* dissociation of adsorbed SiH4 into adsorbed SiH3 and H on Br-covered, Si-terminated tetragonal WSi2(112) (6.4 Br nm⁻²), 1.24 nm² cell: harmonic transition-state theory on optB88-vdW//rev-vdW-DF2 (remark: the same calculation in rev-vdW-DF2 missed its lab check on clean surfaces' barriers; the layer has a lower arrangement that the search missed; the surface itself rearranges) log10 of the reaction probability per collision from the gas (300 °C, if the layer doesn't block it) -8.3
* reaction SiHCl3* → SiHCl2* + Cl* on Ni-terminated δ-Ni2Si(100) (axes b < a < c) precovered with 5.7 CO per nm², 1.05 nm² cell: harmonic transition-state theory on RPBE//rev-vdW-DF2 (remark: the saddle has no imaginary mode on a rigid slab; the layer rearranges into a higher form than its reference, and a lower one may exist; the barrier may be too low, as DFT didn't follow the whole path) log10 of the reaction probability per collision from the gas (300 °C, if the layer doesn't block it) -17.8
* Si2H6* → SiH3SiH2* + H* on F-precovered, Si-terminated TaSi2(10-12) (15.7 F/nm²), 1.53 nm² cell: harmonic transition-state theory on r2SCAN+rVV10//rev-vdW-DF2 (remark: the same calculation in rev-vdW-DF2 missed its lab check on clean surfaces' barriers; the layer has a lower arrangement that the search missed; the surface itself rearranges; counts from the reactant's rearranged layer; the search may have missed a lower arrangement of the layer; may include a further rebuilding of the surface) log10 of the reaction probability per collision from the gas (300 °C, if the layer doesn't block it) -6.3
* reaction Ni(tmeda)Cl2* → Ni(CH3N(CH2)CH2CH2N(CH3)CH3)Cl2* + H* on Ni/Si-terminated NiSi(111) precovered with 7.8 Ni per nm², 1.54 nm² cell, tmeda: tetramethylethylenediamine: harmonic transition-state theory on RPBE//rev-vdW-DF2 (remark: may be too fast, as any rise to the separated fragments isn't counted; may be bound too weakly, as this method favours another spin) log10 of the reaction probability per collision from the gas (300 °C) -6.2
* surface reaction NH3* → NH2* + H* over Mo(110) in the presence of 2.3 adsorbed acac groups per nm², 1.75 nm² cell, acac: acetylacetonate: harmonic transition-state theory on rev-vdW-DF2 (remark: this method missed its lab check on clean surfaces' barriers; the layer has a lower arrangement that the search missed; any barrier to entering the layer is left out) log10 of the reaction probability per collision from the gas (300 °C, if the layer doesn't block it) -0.4
* elementary step HF* → F* + H* on the Si-terminated Mo3Si(110) surface bearing 17.7 pre-adsorbed F per nm², 1.35 nm² cell: harmonic transition-state theory on rev-vdW-DF2 (remark: this method missed its lab check on clean surfaces' barriers; the barrier may be too high, as the path starts above the reactants' lowest state; the surface itself rearranges; the layer rearranges into a higher form than its reference, and a lower one may exist) log10 of the reaction probability per collision from the gas (300 °C, if the layer doesn't block it) -18.4
* the reaction SiH2Cl2* → SiHCl2* + H* on Co/Si-terminated CoSi(100) precovered with 3.2 Me-amd per nm², 1.56 nm² cell, Me-amd: N,N'-dimethylacetamidinate: harmonic transition-state theory on optB88-vdW//rev-vdW-DF2 (remark: the same calculation in rev-vdW-DF2 missed its lab check on clean surfaces' barriers; the layer has a lower arrangement that the search missed; any barrier to entering the layer is left out; only an estimate, as no saddle converged) log10 of the reaction probability per collision from the gas (300 °C, if the layer doesn't block it) -0.9
* reaction Rh(EtCp)(cod)* → Rh(cyclo[C(CHCH3)CHCHCHCH])(cod)* + H* on Rh(211) precovered with 1.1 (EtCp) per nm², 1.78 nm² cell, cod: 1,5-cyclooctadiene: harmonic transition-state theory on rev-vdW-DF2 (remark: this method missed its lab check on clean surfaces' barriers; may be too fast, as any rise to the separated fragments isn't counted) log10 of the reaction probability per collision from the gas (300 °C, if the layer doesn't block it) 0.0
* Al(CH3)2Cl(ad) → Al(CH3)2(ad) + Cl(ad) on Al/Sc-terminated Al3Sc(111) precovered with 16.4 × 10¹⁴ Al atoms/cm², 1.16 nm² cell: harmonic transition-state theory on r2SCAN+rVV10//rev-vdW-DF2 (remark: the same calculation in rev-vdW-DF2 missed its lab check on clean surfaces' barriers; the surface itself rearranges; may be too fast, as any rise to the separated fragments isn't counted) log10 of the reaction probability per collision from the gas (300 °C) 0.0
* decomposition of surface-bound N2H4 to surface-bound NH2NH and H on Ru(10-15) with 8.9 coadsorbed NH per nm², 1.35 nm² cell: harmonic transition-state theory on rev-vdW-DF2 (remark: this method missed its lab check on clean surfaces' barriers; any barrier to entering the layer is left out) log10 of the reaction probability per collision from the gas (300 °C, if the layer doesn't block it) -0.3
* reaction Co(acac)2* → Co(acac)* + acac* on Si-terminated CoSi2(111) precovered with 2.7 acac per nm², 1.49 nm² cell, acac: acetylacetonate: harmonic transition-state theory on optB88-vdW//rev-vdW-DF2 (remark: the same calculation in rev-vdW-DF2 missed its lab check on clean surfaces' barriers; the barrier may be far too high, as the path may not begin at the reactant's lowest pose; the layer rearranges into a higher form than its reference, and a lower one may exist; the search may have missed a lower arrangement of the layer; may be too fast, as any rise to the separated fragments isn't counted) log10 of the reaction probability per collision from the gas (300 °C, if the layer doesn't block it) -13.4
* SiH3N(CH3)2* splitting into N(CH3)2* and SiH3* on the (111) facet of C54-TiSi2, Si-terminated, with 17.6 Ti per nm² preadsorbed, 1.36 nm² cell: harmonic transition-state theory on r2SCAN+rVV10//rev-vdW-DF2 (remark: the same calculation in rev-vdW-DF2 missed its lab check on clean surfaces' barriers; the program warned about an electronic state; may be too fast, as any rise to the separated fragments isn't counted) log10 of the reaction probability per collision from the gas (300 °C) 0.0